scandium-doped Hf₀.₅Zr₀.₅O₂ in the polar Pca2_1 phase, Sc on 6.25% of cation sites with compensating V_O on 1.56% of O sites, (001) film at 0% biaxial strain, one quasi-random Hf15Zr15Sc2O63 cell, uniform polarization reversal through the tetragonal structure by r2SCAN+rVV10 → mean travel of the anions relative to the cations 0.543 Å, effective charge of an anion over its travel -1.96 e
Rh(CH3C(O)CHC(CH2)O)(acac)2 adsorbed on Rh(111) precovered with 15.9 Si per nm², 1.57 nm² cell, acac: acetylacetonate by rev-vdW-DF2 (remark: this method missed its lab check on clean surfaces) → formation energy (against Rh(s), CH4(g), H2O(g) and H2(g)) 14.60 eV
perovskite-type SrTiO₃, (001) film at -1% biaxial strain, space group I4cm, pseudocubic axes a ≤ b by DFT-LDA (remark: the same calculation in PBEsol on the r2SCAN+rVV10 structure missed its lab check) → optical permittivity along a 6.33, optical permittivity along b 6.34, optical permittivity along c 6.29
amorphous oxide of Ga and Zn in the atomic ratio 1:5, O atom (bonded to 1 Ga and 2 Zn; 2.78 Å from the defect) at an O vacancy holding two H (charge 0; as two H on metals; the missing O was bonded to 2 Ga and 1 Zn; nearest metals Ga at 1.7 Å, Zn at 1.9 Å, Ga at 2.9 Å, Zn at 3.4 Å and Zn at 3.6 Å) by LAK on r2SCAN geometries (remark: such values missed their lab check; a learned potential made the glass; includes a lasting rearrangement of the glass) → quadrupole coupling C_Q of ¹⁷O 3.55 MHz
O-site vacancy in amorphous quaternary In–Ga–Zn–O, In:Ga:Zn = 5:1:6, 162-atom sample no. 2 by HSE06 (relaxed in HSE06) (remark: a learned potential made the glass; not checked against measurements; corrected for the glass's own relaxation) → long-range migration barrier from the deepest site (charge +2) 1.58 eV
the gas-phase dissociative ionization e⁻ + CuBr2 → CuBr⁺ + Br + 2 e⁻ by r2SCAN-D4//ωB97X-D3(BJ) (remark: not checked against measurements; the double hybrid and the other functionals disagree) → thermochemical threshold energy at 0 K 12.19 eV
tetragonal YRu₂Ge₂ (I4/mmm, tetragonal), r2SCAN structure by LAK + Boltzmann transport with a constant mean free path (remark: not checked against measurements) → transverse orbital magnetoresistance Δρ/ρ (averaged over three axes, with field times mean free path at 100 T nm) 0.40 %, transverse orbital magnetoresistance Δρ/ρ (averaged over three axes, with field times mean free path at 1000 T nm) 16 %, longitudinal orbital magnetoresistance Δρ/ρ (averaged over three axes, with field times mean free path at 100 T nm) 0.14 %, longitudinal orbital magnetoresistance Δρ/ρ (averaged over three axes, with field times mean free path at 1000 T nm) 5.6 %
polar orthorhombic (Pca21) Hf0.5Zr0.5O2 with Pb on 3.12% of the cation sites and compensating vacancies on 1.56% of the O sites, stress-free, one quasi-random Zr16Hf15PbO63 cell, uniform polarization reversal with oxygen crossing the cation planes, through Pbcm by HSE06 on r2SCAN+rVV10 geometries → calculated band gap (at the transition state) 4.28 eV
amorphous indium gallium zinc oxide with an atomic ratio of In:Ga:Zn = 1:3:2, Zn atom (bonded to 4 O at 1.88 to 2.07 Å), defect-free, quenched sample 1 by HSE06 on r2SCAN geometries (remark: such values missed their lab check; a learned potential made the glass) → quadrupole coupling C_Q of ⁶⁷Zn -23.1 MHz
Mg3In (P63/mmc), r2SCAN structure by HSE06 + Boltzmann transport with a constant relaxation time (remark: the same calculation in r2SCAN missed its lab check on Hall coefficients for a constant mean free path; the mean Hall coefficient's sign depends on the scattering that is assumed) → ordinary weak-field Hall coefficient at 295 K (negative if electron-like) (field along a) -0.171 ×10⁻¹⁰ m³/C, ordinary weak-field Hall coefficient at 295 K (negative if electron-like) (field along c) -0.982 ×10⁻¹⁰ m³/C, ordinary weak-field Hall coefficient at 295 K (negative if electron-like) (averaged over directions) -0.441 ×10⁻¹⁰ m³/C
amorphous-phase Ga₂O₃, Ga atom (bonded to 4 O; 3.55 Å from the defect) at interstitial H (charge -1; as a hydroxyl; nearest metals Ga at 2.5 Å, Ga at 2.5 Å, Ga at 2.6 Å, Ga at 2.7 Å and Ga at 2.7 Å) by HSE06 on r2SCAN geometries (remark: such values missed their lab check; a learned potential made the glass; metals trap two of the electrons, and in HSE06 such forms are almost never as stable as charge +1; includes a lasting rearrangement of the glass) → quadrupole coupling C_Q of ⁷¹Ga 11.9 MHz
tetragonal ZrAl₃ (I4/mmm, tetragonal), (103)-oriented surface, outer planes as cut: Al/Al/Zr/Al at depths of 0.0/0.4/0.8/1.2 Å, axes: 4.0 × 4.0 × 17.3 Å by r2SCAN+rVV10//rev-vdW-DF2 (remark: not checked against measurements) → work function 3.81 eV [observed: ZrAl3 (phase not stated): work function 3.31 eV (1400 K, approximate)]
gas-phase reaction Si(CH3)3(OCH3) + Si(O)(OSiH3)3 → Si(CH3)3(OCH2) + Si(OH)(OSiH3)3, second reactant: a molecular model of a non-bridging oxygen, which is an Si-O radical; surface modeled: silica by ωB97M-V//ωB97X-D3(BJ) (remark: not checked against measurements) → reaction enthalpy at 298 K -109.7 kJ/mol, Gibbs energy of reaction at 100 °C and 1 bar -110.7 kJ/mol, Gibbs energy of reaction at 200 °C and 1 bar -111.8 kJ/mol, Gibbs energy of reaction at 300 °C and 1 bar -113.3 kJ/mol, Gibbs energy of reaction at 400 °C and 1 bar -114.9 kJ/mol
gas-phase dissociative ionization e⁻ + MoCl3(NCMe)2 → MoCl2(NCMe)2⁺ + Cl + 2 e⁻, NCMe: acetonitrile by PBE0-D3(BJ)//ωB97X-D3(BJ) (remark: not checked against measurements) → thermochemical threshold energy at 0 K 9.54 eV
GeBr₃⁺ formation from gas-phase GeClBr₃ (e⁻ + GeClBr₃ → GeBr₃⁺ + Cl + 2e⁻) by PBE0-D3(BJ)//ωB97X-D3(BJ) (remark: not checked against measurements) → thermochemical threshold energy at 0 K 11.71 eV
free-standing (010) slab of nonpolar orthorhombic (Pbcn) Hf₀.₅Zr₀.₅O₂ with 4 cation layers, indexed on a 4.9 × 5.7 × 5.2 Å cell, Hf and Zr in alternate planes, bare by HSE06 on r2SCAN+rVV10 geometries (remark: not checked against measurements) → surface energy (mean of both faces) 1.30 J/m², energy relative to the bulk monoclinic (P21/c) phase 605.8 meV per cation, energy of the crystal that it was cut from relative to the bulk monoclinic (P21/c) phase 84.1 meV per cation, magnitude of the difference between its faces' vacuum levels 0.16 eV
gas-phase bond fission of AgCl(C₂H₄) yielding Ag(C₂H₄) + Cl by PBE0-D3(BJ)//ωB97X-D3(BJ) (remark: not checked against measurements) → bond dissociation energy at 0 K 4.17 eV
CO₂(a) → CO(a) + O(a) on the Ru(0001) surface with a preadsorbed oxygen density of 9.8 atoms/nm², 1.02 nm² cell by harmonic transition-state theory on RPBE//rev-vdW-DF2 → log10 of the forward rate constant in s⁻¹ (200 °C) -3.6, log10 of the forward rate constant in s⁻¹ (300 °C) -1.1, log10 of the forward rate constant in s⁻¹ (400 °C) 0.7, log10 of the backward rate constant in s⁻¹ (300 °C, per site at unit coverages) 1.6, log10 of the reaction probability per collision from the gas (300 °C, if the layer doesn't block it) -16.0
rutile-structured TiO₂ with 1 indium substituted for titanium and 1 interstitially incorporated lithium per 8 formula units, lowest arrangement found, stress-free, space group P1 by r2SCAN+rVV10 (remark: not checked against measurements) → mean bond length of Ti 1.942 Å, shortest bond of Ti 1.803 Å, effective coordination number of Ti 5.5, largest displacement of Ti from its ideal site 0.30 Å, mean bond length of In 2.136 Å, shortest bond of In 2.113 Å
bixbyite In₂O₃ (Ia3̄, cubic), ruthenium-for-indium substitution, in its lowest form at each charge by DFT (r2SCAN) (remark: the supercell may bias an open shell's anisotropy; not checked against measurements) → slope of the formation energy with tensile biaxial strain in the (001) plane (charge +1, Fermi level at the valence band top, minimum over orientations) 42 meV/%, slope of the formation energy with tensile biaxial strain in the (001) plane (charge +1, Fermi level at the valence band top, maximum over orientations) 70 meV/%, slope of the formation energy with tensile strain under uniaxial stress along [110] (charge +1, Fermi level at the valence band top, minimum over orientations) 16 meV/%, slope of the formation energy with tensile strain under uniaxial stress along [110] (charge +1, Fermi level at the valence band top, maximum over orientations) 29 meV/%
amorphous InGaZnO4 with 6.9 OH per nm², surface O atom (bonded to Zn and 2 Ga, and to Zn of the adsorbate; 0.6 Å below the adsorbate-free surface's top heavy atom) beside the adsorbed product of the step O-H* + ZnEt2 → O-ZnEt* + C2H6, coverage 0.86 per nm² by PBEsol ΔSCF on r2SCAN+rVV10 geometries (remark: its lab check passed, but had no case like this; one small patch, and a learned potential made the glass; the surface is metastable, as it has a lower form; the product may have lower forms) → core-level O 1s binding energy (from the vacuum level of the adsorbate-free surface, calibrated to one measured line) 535.50 eV, core-level O 1s binding-energy shift (relative to the substrate's own line) 0.85 eV
otherwise Cl-terminated Si(001)-(2×1), reaction GeH3C4H9(g) → GeH2C4H9* + H* (dissociative adsorption) at the two atoms of one dimer (bare Si and bare Si), 2.36 nm² cell by r2SCAN+rVV10 → Ge-Si distance at the transition state (a bond that the reaction forms) 3.15 Å, H-Si distance at the transition state (a bond that the reaction forms) 1.58 Å, Ge-H distance at the transition state (a bond that the reaction breaks) 1.86 Å, lower bound on the transition state's imaginary frequency 71 cm-1
bcc W by r2SCAN + Boltzmann transport → phonon-limited resistivity at 295 K 4.92 μΩ cm, phonon-limited resistivity at 373 K 6.39 μΩ cm, phonon-limited resistivity at 673 K 12.0 μΩ cm
amorphous SiBCN containing 8 atomic percent hydrogen (modeled as Si₂₈B₂₄N₅₄C₈H₁₀), one H2O molecule, at one cell's bottleneck, centred 2.17 Å from the nearest atom of the undisturbed glass, closest contact O to H 2.06 Å by PBE0-D3(BJ) on r2SCAN+rVV10 geometries (remark: not checked against measurements; the glass is a bond-switching model; for the intact gas, which may also react with the glass; what the saddle joins is unconfirmed; the barrier is only a lower bound for its path) → barrier to permeation (highest point of the easiest path through the glass, relative to the free gas) 0.29 eV, barrier to diffusion (highest point of the easiest path through the glass, relative to the lowest site) 1.49 eV